| Compound | Case | Method | Remark | C 1s core-level shift relative to C bonded to 3 H and In in gas-phase InMe3, with the work function of the adsorbate-free surface added [eV] | Initial-state part of the C 1s shift (relative to C bonded to 3 H and In in gaseous InMe3, after adding the adsorbate-free surface's work function) [eV] | Final-state (screening) part of the C 1s shift (relative to C bonded to 3 H and In in gaseous InMe3, after adding the adsorbate-free surface's work function) [eV] |
|---|---|---|---|---|---|---|
| bare Mo(110) slab | C atom (in C2H6In; bonded to 3 H and In, and to Mo of the surface) of the adsorbed product of the step InMe3 → InMe2* + Me*, θ = 0.89 nm⁻² | r²SCAN ΔSCF on r²SCAN+rVV10 geometries | not checked against measurements; the product may have lower forms | -1.45 | 1.45 | -2.90 |